First-principles data

## gaseous Fe(CO)4(PMe3), name: tetracarbonyl(trimethylphosphine)iron
binary-encounter-Bethe (BEB) theory on G0W0 levels//ωB97X-D3(BJ) results
remark: not checked against measurements
maximum total EI cross section: 28.9 Å²
electron kinetic energy at the ionisation cross-section peak (E_peak): 86 eV